Calculated properties

Within rev-vdW-DF2, the band of the twist of CH2 bonded to C and S (mixed with the rock of CH3 bonded to C; wag of CH2 bonded to C and S; one mode per cell) at the reacting site after the step OH* + EtSH → SEt* + H2O on hydroxylated (-111) surface of monoclinic HfO₂ with 2.3 terminal OH/nm² and 2.3 bridging OH/nm² (A_cell = 1.3 nm²) (remark: such values missed their lab check in r2SCAN+rVV10; the product may have lower forms) is found to have a harmonic vibrational wavenumber ν̃ of 1218 1/cm.

The band of the Ge-H stretch of GeH bonded to three Si (one mode per cell) at the reacting site before the step Cl* + H* → HCl(g) (at neighbouring atoms of two dimers in one row (Ge-Cl and Ge-H)) on otherwise clean Si(001)-2×1 (2.4 nm² cell) was studied in rev-vdW-DF2, where its harmonic vibrational wavenumber ν̃ equals 2012 1/cm.

Hᵢ–Mg_Ga in GaN (gallium nitride) (charge 0, Cs symmetry, local vibrational mode: the 3rd highest of 4, a bend or wag of H across its bond to N) was studied in RPBE at r2SCAN's lattice, where its ω_harm equals 980 1/cm.

Within r2SCAN+rVV10, the band of the rock of NH2 bonded to Mo (one mode per cell) at the reacting site after the step O-MoCl4* + NH3 → O-MoCl3(NH2)* + HCl (earlier: MoCl5 binds at O-H and loses Cl as HCl) on α-cristobalite SiO2(101) with 4.9 single silanols per nm² (1.6 nm² cell) (remark: such values missed their lab check in r2SCAN+rVV10; the product may have lower forms) is found to have a harmonic vibrational wavenumber ν̃ of 759 1/cm and a harmonic frequency with H replaced by D of 577 1/cm.

Within r2SCAN+rVV10, the band of the scissor of NH2 bonded to Si (4 modes per cell) at the reacting site before the step N-H* + SiMe3(NMe2) → N-SiMe2(NMe2)* + CH4 on β-Si3N4(0001) with 6.0 NH2 and 6.0 NH per nm² (1.5 nm² cell) (remark: such values missed their lab check in r2SCAN+rVV10) is found to have an intensity-weighted average harmonic wavenumber of 1529 1/cm and a harmonic frequency with H replaced by D of 1144 1/cm.

Within HSE06 at r2SCAN's lattice, the point defect C_O in sapphire (alumina) (charge -2, C1 symmetry, local vibrational mode: the highest of 2) (remark: its lab check passed, but had no case like this) is found to have an ω_harm of 1012 1/cm.

The band of the Ge-O stretch of OH bonded to Ge (2 modes per cell) at the reacting site before the step O-H* + Hf(NMe2)4 → O-Hf(NMe2)3* + HNMe2 on (OH + H)/Ge(100)-(2×1) with one pair on every dimer and all pairs oriented alike along the row (A_cell = 1.3 nm²) was studied in rev-vdW-DF2, where its intensity-weighted average harmonic wavenumber equals 612 1/cm.